Calculated properties

monoclinic Cr5CsSe8 (C2/m) (at 1.5 GPa) was studied in r²SCAN, where its volume per atom equals 21.8 Å³ per atom.

tetragonal CuTa4 (I4/m) was studied in PET-OMat-S (machine-learned potential), where its volume per atom equals 17.2 Å³ per atom.